Simulation summary

Task: estimate the ωB97M-V/SMD//B3LYP-D4 result for the third transition state in the aqueous cleavage of the Ti-O bond of Ti(OH)3-OSi(OH)3 (a cluster model of a silicate of Ti) by HCl (3 further explicit waters, etchant at 1 mol/L, its parts already together, a path on which the metal first binds the new group; at this point: Ti-O breaks) (remark: the vibrations don't confirm a saddle).
Answer: Ti–O(leaving group) Wiberg bond index 0.09

Q: What does harmonic transition-state theory on rev-vdW-DF2 give for N₂O* → N₂* + O* on Rh(111) at an hfac precoverage of 1.3 nm⁻² (1.57 nm² cell, hfac: hexafluoroacetylacetonate) (remark: this method missed its lab check on clean surfaces' barriers)?
A: The log10(k_1/s⁻¹), forward step, T = 200 °C is 12.3, the log10(k_1/s⁻¹), forward step, T = 300 °C is 12.4, the log10(k_1/s⁻¹), forward step, T = 400 °C is 12.5, the lg(k_rev/s⁻¹) at 300 °C, site-normalised, unit coverages is -11.1 and the log10(s_r) at 300 °C, with s_r the reactive sticking coefficient without blocking by the layer is -0.1.

Q: What does HSE06 on r2SCAN geometries give for an O atom (bonded to 3 In and 1 Ga at 1.99 to 2.30 Å) in a-In–Ga–Zn–O with cation ratio In:Ga:Zn = 2:3:1 (no defects, quench #5) (remark: such values missed their lab check; a learned potential made the glass; the sign means little, as η is near 1)?
A: The ¹⁷O quadrupole coupling C_Q (eQV_zz/h) is -2.12 MHz.

Task: estimate the RPBE on r2SCAN+rVV10 geometries result for the Pt(111)/w-Al₀.₆₇Sc₀.₃₃N(0001)/Pt(111) capacitor in short circuit (8 cation planes, ordered alloy with zigzag chains of the minority cation, fcc Pt strained to the film, abrupt single-domain model, all outermost cations at the top interface replaced by Sc, polarization pointing away from the top interface) (remark: not checked against measurements).
Answer: change in electron barrier height at the top interface relative to the stoichiometric interface 0.39 eV

Q: What does r2SCAN+rVV10 give for rearranged bare monoclinic ZrO₂(001) after adsorption of 11.2 HF/nm² (1.07 nm² surface cell) (remark: a rebuilt layer, which a real surface needn't reach)?
A: The mean QTAIM (Bader) atomic charge of added H bonded to 1 O is 0.63 e and the mean H-O bond length for added H bonded to 1 O is 0.970 Å.

Q: What does r2SCAN on r2SCAN+rVV10 geometries give for a Co atom (bonded to 2 C, and to 4 Co of the surface) of intact adsorbed CoCp2 on adsorbate-free Co (0001) facet (adsorbed at an areal density of 1.19/nm²) (remark: partly dissociated, with a bond stretched by over 18%; at best metastable, as a reacted form is lower)?
A: The Bader atomic charge q(Co) in the electronic ground state is 0.44 e, the Bader charge of Co with the core hole (hole charge included) is 0.25 e, the m_spin at the Co site (ground state) is 1.96 Bohr magnetons, the site-resolved Co spin moment after core-hole creation is 0.53 Bohr magnetons and the ΔN_Bader of the adsorbate (core-hole state minus ground state, overestimates charge transfer) is 1.10.

Task: estimate the r2SCAN result for lattice diffusion of S in Mo (remark: this method missed its lab check).
Answer: overall diffusion activation energy (migration plus any defect formation) 2.89 eV

Task: estimate the r2SCAN + T-matrix result for Hᵢ in c-Si (net charge +1 e) (remark: not checked against measurements; rough, as an atom is too loosely held to be harmonic).
Answer: lowest resonance frequency of phonon scattering from scattering phase shifts, sharp and broad resonances alike 3.0 THz

Q: What does harmonic transition-state theory on rev-vdW-DF2 give for the reaction Ir(acac)(CO)2* + O* → Ir(CO)2* + CH3C(O)2CHC(CH3)O* on Ir(100) (acac: acetylacetonate) (remark: this method missed its lab check on barriers; only an estimate, as no saddle converged)?
A: The lg(k_f/s⁻¹) at 200 °C, site-normalised, unit coverages is 4.0, the lg(k_f/s⁻¹) at 300 °C, site-normalised, unit coverages is 5.8, the lg(k_f/s⁻¹) at 400 °C, site-normalised, unit coverages is 7.0 and the lg(k_rev/s⁻¹) at 300 °C, site-normalised, unit coverages is 4.8.

Q: What does r2SCAN ΔSCF on r2SCAN+rVV10 geometries give for an N atom (in C12H31MoN4, which has no bond to the surface; bonded to C and Mo; one of 2 alike) of reacted Mo(NtBu)2(NMe2)2 (turned into C12H31MoN4 (with H from the slab, with no bond to the surface)) on 1 ML H(fcc)/Ru(0001) (adsorbed at an areal density of 0.63/nm²) (remark: not checked against measurements; other products may be lower; a charge-transfer final state, so the main line may lie higher)?
A: The core-level N 1s binding-energy shift (relative to N bonded to C and Mo in gaseous Mo(NtBu)2(NMe2)2, after adding the adsorbate-free surface's work function) is 0.58 eV and the final-state (screening) part of the N 1s shift (relative to N bonded to C and Mo in gaseous Mo(NtBu)2(NMe2)2, after adding the adsorbate-free surface's work function) is -1.82 eV.

Task: estimate the HSE06 result for a F_O-Hf_Al pair in theta-Al₂O₃ in C2/m (charge -1, spin 1/2, on the O site with 3 Al at a mean 1.83 Å and the Al site with 6 O at a mean 1.93 Å, about C1 symmetry, nucleus: O with 3 Al at 1.74 to 1.87 Å, 3.46 Å from the atom with the most spin).
Answer: ¹⁷O A-tensor eigenvalue of smallest magnitude -21.3 MHz, ¹⁷O HFC principal value A_ii (second largest in magnitude) -21.4 MHz, ¹⁷O principal hyperfine coupling constant (largest in magnitude) -28.4 MHz and core spin-polarisation contribution to A_iso(¹⁷O) 1.31 MHz

Task: estimate the PBEsol result for randomly placed Zr atoms on Al sites in Al in Fm-3m (5.8 per 100 lattice sites).
Answer: r.m.s. atomic displacement √⟨u²⟩ relative to the lattice sites 0.06 Å and peak principal strain w.r.t. the perfect crystal of equal volume, any cell, error up to 2 percentage points 0.9 %